Within HSE06+D3(BJ), 1T-HfTe<sub>2</sub> (P-3m1, trigonal) (+0.75% shear strain between [1-100] and [11-20]) is found to have a calculated bandgap energy of 0.00 eV.